Calculated properties

compound, system, functional, remark, O 1s core-level binding energy shift relative to the O average in the defect-free film [eV]
a-InGaZnO4 (cooling rate 3 K/ps), "O atom (of a hydroxyl; neighbours Zn at 1.95 Å (which has 4 O), In at 2.17 Å (4 O); H at 0.984 Å; 0.98 Å from the defect) at interstitial H (charge -1; as a hydroxyl; nearest metals Ga at 2.5 Å, Zn at 2.5 Å, In at 2.6 Å, In at 2.6 Å and Zn at 3.3 Å)", LAK ΔSCF on r2SCAN geometries, "a learned potential made the glass; it may ionize in a larger cell; metals trap two of the electrons, and in HSE06 such forms are almost never as stable as charge +1; without the cell's charged background, about 0.2 eV higher per unit of positive charge", 0.09